A sheet of FeBr2 (+2% biaxial strain in its plane) was studied in LDA, where its density of states within about 0.2 eV of the Fermi level equals 0.983 states/eV per atom, its spin polarisation near the Fermi level equals -100 %, its largest spin moment on one atom equals 3.493 μB, its energy relative to the unstrained cell equals 5.386 meV/atom and its mean in-plane stress, positive in tension equals 1.079 N/m.
MoTi (Cmmm) was studied in r2SCAN, where its density of states within about 0.2 eV of the Fermi level equals 1.091 states/eV per atom and its mean Fermi velocity equals 4.780 10⁵ m/s.
Within PBE, SnPdAg₂ (Pm) (uniaxially strained by -0.8% along [100]) is found to have a density of states within about 0.2 eV of the Fermi level of 0.382 states/eV per atom, an energy relative to the unstrained cell of 0.231 meV/atom and a uniaxial stress, positive in tension of -0.451 GPa.
Within PBEsol, GST-124 (R3̄m) (+0.5% (101̄0) biaxial strain) (remark: doubtful) is found to have a density of states within about 0.2 eV of the Fermi level of 0.325 states/eV per atom.
Within r²SCAN+rVV10, Sn₂SiGe₃ (P3m1) (+2% (0001) biaxial strain, out-of-plane dimension fixed) is found to have a density of states within about 0.2 eV of the Fermi level of 0.039 states/eV per atom.
Within r2SCAN, TiTaSiGe (Pmm2) (-2% uniaxial strain along [010]) is found to have a density of states within about 0.2 eV of the Fermi level of 0.440 states/eV per atom, an energy relative to the unstrained cell of 1.920 meV/atom and a uniaxial stress, positive in tension of -2.243 GPa.
Within LDA, Co₂PdSi₆ (P3̄m1) (-4.5% (101̄0) biaxial strain) is found to have a density of states within about 0.2 eV of the Fermi level of 0.247 states/eV per atom, an energy relative to the unstrained cell of 32.71 meV/atom and a mean in-plane stress, positive in tension of -9.738 GPa.
Within rVV10, ordered Al₀.₅Ga₀.₅ (P4/mmm) (at 2 GPa) is found to have a density of states within about 0.2 eV of the Fermi level of 0.388 states/eV per atom and a mean Fermi velocity of 14.62 10⁵ m/s.
Within PBE, NbZrF₆ (Fm3̄m) (+1.5% (001) biaxial strain) is found to have a density of states within about 0.2 eV of the Fermi level of 1.115 states/eV per atom, an energy relative to the unstrained cell of 6.585 meV/atom and a mean in-plane stress, positive in tension of 3.611 GPa.
Within PBEsol, Nb₂SrBaO₆ (P4/mmm) (at 10 GPa) is found to have a density of states within about 0.2 eV of the Fermi level of 0.235 states/eV per atom.
Within PBEsol, antiperovskite InLa₃N (+2.4% (001) biaxial strain) is found to have a density of states within about 0.2 eV of the Fermi level of 0.524 states/eV per atom, an energy relative to the unstrained cell of 13.66 meV/atom and a mean in-plane stress, positive in tension of 3.407 GPa.
Experimentally, unstrained Fe (Im-3m) has an ordered moment of 2.18 μB (for Fe, net of 3d and 4s parts, neutron diffraction). Within r2SCAN, bcc Fe (Im-3m) (+3% biaxial strain in the (001) plane, other dimensions held) is found to have a density of states within about 0.2 eV of the Fermi level of 0.782 states/eV per atom, a mean Fermi velocity of 4.326 10⁵ m/s, a spin polarisation near the Fermi level of -68.06 % and a largest spin moment on one atom of 2.723 μB.
hcp zinc metal (+2% strain along [0001], no Poisson relaxation) was studied in r2SCAN, where its density of states within about 0.2 eV of the Fermi level equals 0.182 states/eV per atom and its uniaxial stress, positive in tension equals 2.703 GPa.
In experiments on Na (Im-3m), the shear modulus is 2.53 GPa (bcc, 298 K), the Young's modulus is 6.79 GPa (bcc), the C11 is 7.39 GPa (cubic, single crystal, 299 K) and the C12 is 6.22 GPa (cubic, single crystal, 299 K). Within PBE+D4, elemental sodium (Im3̄m) is found to have a density of states within about 0.2 eV of the Fermi level of 0.457 states/eV per atom, a mean Fermi velocity of 10.73 10⁵ m/s, a shear modulus (Hill average) of 2.73 GPa, a Young's modulus (Hill average) of 7.37 GPa, an elastic constant C11 of 8.94 GPa and an elastic constant C12 of 7.57 GPa.
Within PW91, PtSn4-type Sn₄Ir (remark: doubtful) is found to have a density of states within about 0.2 eV of the Fermi level of 0.445 states/eV per atom.
PtSiCSn (P3m1) (at 9 GPa) was studied in PBE, where its density of states within about 0.2 eV of the Fermi level equals 0.300 states/eV per atom.
Within SCAN, Nb₂TaN₃ (Immm) is found to have a density of states within about 0.2 eV of the Fermi level of 0.421 states/eV per atom.
Within RPBE+D3, Sn2S2SeTe (P3m1) (+2% biaxial strain in the (0001) plane, other dimensions held) is found to have a density of states within about 0.2 eV of the Fermi level of 0.237 states/eV per atom.
Within PBEsol, Ga₄Pd₄ZrSr (P4mm) (-4.5% (001) biaxial strain) is found to have a density of states within about 0.2 eV of the Fermi level of 0.672 states/eV per atom.
Within LDA, PbNi2O3 (Cmmm) (at 6 GPa) is found to have a density of states within about 0.2 eV of the Fermi level of 0.686 states/eV per atom, a spin polarisation near the Fermi level of -19.21 % and a largest spin moment on one atom of 0.156 μB.
Within LAK, Ni₂Pd₃PtFe₂ (Amm2) is found to have a density of states within about 0.2 eV of the Fermi level of 0.537 states/eV per atom, a spin polarisation near the Fermi level of -57.64 % and a largest spin moment on one atom of 3.446 μB.
Within PBEsol, K2TaBiS6 (P4/mmm) (on the lattice of K2TaNbS6) (remark: doubtful) is found to have a density of states within about 0.2 eV of the Fermi level of 0.441 states/eV per atom.
Within PBE, Sn₃InAu (Cc) (uniaxially strained by -1.5% along [001]) is found to have a density of states within about 0.2 eV of the Fermi level of 0.415 states/eV per atom, an energy relative to the unstrained cell of 0.961 meV/atom and a uniaxial stress, positive in tension of -0.641 GPa.
Within PBE, Cu₃Co (Cmmm) (+3% strain along [100], no Poisson relaxation) is found to have a density of states within about 0.2 eV of the Fermi level of 0.697 states/eV per atom, a mean Fermi velocity of 3.400 10⁵ m/s, a spin polarisation near the Fermi level of -50.78 % and a largest spin moment on one atom of 1.377 μB.
Within PBE, LiInO (P4/mmm) (at 5 GPa) is found to have a density of states within about 0.2 eV of the Fermi level of 0.134 states/eV per atom.
Pb3Ge3Si4 (Imm2) was studied in PBE, where its density of states within about 0.2 eV of the Fermi level equals 0.217 states/eV per atom.
Ge3Si2C3 (P3m1) was studied in r²SCAN+rVV10, where its density of states within about 0.2 eV of the Fermi level equals 0.179 states/eV per atom.
InBNP (P6̄m2) was studied in rSCAN, where its density of states within about 0.2 eV of the Fermi level equals 0.824 states/eV per atom.
A freestanding sheet of ReMoS₄ (in-plane εxx = εyy = -1.6%) was studied in PBE (remark: doubtful: the average over energy may be far from the value at the Fermi level itself, and can even change the other way), where its density of states within about 0.2 eV of the Fermi level equals 0.493 states/eV per atom.
FeCo3PdNi3 (P-4m2) (+2.4% uniaxial strain along [001], other dimensions held) was studied in PBEsol, where its density of states within about 0.2 eV of the Fermi level equals 1.154 states/eV per atom, its spin polarisation near the Fermi level equals -71.37 % and its largest spin moment on one atom equals 2.615 μB.
Within vdW-DF2, Ni₃Co₃FeMn (P4̄m2) is found to have a density of states within about 0.2 eV of the Fermi level of 1.042 states/eV per atom, a spin polarisation near the Fermi level of -59.02 % and a largest spin moment on one atom of 3.311 μB.
Within PBE, TiKPCl (R3m) (remark: doubtful) is found to have a density of states within about 0.2 eV of the Fermi level of 0.464 states/eV per atom and a spin polarisation near the Fermi level of 90.30 %.